Computed values

harmonic transition-state theory on rev-vdW-DF2 predicts that the reaction Ir(EtCp)* + O* → Ir* + cyclo[C(CH2CH3)(O)CHCHCHCH]* on Ir(211) (remark: this method missed its lab check on barriers; an adsorbate's ring lies on the surface, and has nearly left its metal; the saddle is only one stage's, and another may be higher; DFT didn't follow the whole path) has a log10 of the forward rate constant in s⁻¹ (200 °C, per site at unit coverages) of -17.3, a log10 of the forward rate constant in s⁻¹ (300 °C, per site at unit coverages) of -12.2 and a log10 of the forward rate constant in s⁻¹ (400 °C, per site at unit coverages) of -8.6. harmonic transition-state theory on optB88-vdW//rev-vdW-DF2 gives H2O_ads + O_ads → 2 OH_ads on the (100) surface of rhodium (remark: the same calculation in rev-vdW-DF2 missed its lab check on barriers; the saddle is mainly another motion than the bond's breaking) a log10 of the forward rate constant in s⁻¹ (200 °C, per site at unit coverages) of 11.6, a log10 of the forward rate constant in s⁻¹ (300 °C, per site at unit coverages) of 11.4 and a log10 of the forward rate constant in s⁻¹ (400 °C, per site at unit coverages) of 11.2. harmonic transition-state theory on r²SCAN+rVV10//rev-vdW-DF2 gives the reaction Ru(CH2CHCHCH2)(PhEt)* → Ru(CH2CHCHCH)(PhEt)* + H* on Ru(10-15) precovered with 5.9 CO per nm² (1.69 nm² cell, PhEt: ethylbenzene) (remark: the same calculation in rev-vdW-DF2 missed its lab check on clean surfaces' barriers; an adsorbed state may be short-lived; may be too fast, as any rise to the separated fragments isn't counted) a log10 of the forward rate constant in s⁻¹ (200 °C) of 7.2, a log10 of the forward rate constant in s⁻¹ (300 °C) of 8.1 and a log10 of the forward rate constant in s⁻¹ (400 °C) of 8.7. harmonic transition-state theory on rev-vdW-DF2 gives the fragmentation of surface-bound Co(CO)3(NO) into Co(CO)2(NO) and CO adsorbates on Si-terminated CoSi2(111) after preadsorption of 8.1 × 10¹⁴ H atoms/cm² (simulation cell of 1.12 nm² in the surface plane) (remark: this method missed its lab check on clean surfaces' barriers; the layer rearranges into a lower form than its reference; counts from the reactant's rearranged layer; the top may be too high, as its layer is in a higher form than the reactant's; may be too fast, as any rise to the separated fragments isn't counted) a log10 of the forward rate constant in s⁻¹ (200 °C) of 5.6, a log10 of the forward rate constant in s⁻¹ (300 °C) of 6.7 and a log10 of the forward rate constant in s⁻¹ (400 °C) of 7.4. harmonic transition-state theory on RPBE//rev-vdW-DF2 predicts that the reaction (EtCp)* → cyclo[C(CH2CH2)CHCHCHCH]* + H* on Al/Ru-terminated RuAl(110) has a log10 of the forward rate constant in s⁻¹ (200 °C) of 6.4, a log10 of the forward rate constant in s⁻¹ (300 °C) of 7.5, a log10 of the forward rate constant in s⁻¹ (400 °C) of 8.3 and a log10 of the backward rate constant in s⁻¹ (300 °C, per site at unit coverages) of 7.0. harmonic transition-state theory on optB88-vdW//rev-vdW-DF2 gives the reaction MoCp(CO)2(NO)* → Mo(cyclo[CCHCHCHCH])(CO)2(NO)* + H* on Mo(321) precovered with 10.8 NH per nm² (1.67 nm² cell) (remark: the same calculation in rev-vdW-DF2 missed its lab check on clean surfaces' barriers; the surface itself rearranges; an adsorbed state may be short-lived; it may split as it lands; the barrier may be far too high, as the path may not begin at the reactant's lowest pose; may be too fast, as any rise to the separated fragments isn't counted) a log10 of the forward rate constant in s⁻¹ (200 °C) of -1.1, a log10 of the forward rate constant in s⁻¹ (300 °C) of 1.3 and a log10 of the forward rate constant in s⁻¹ (400 °C) of 3.1.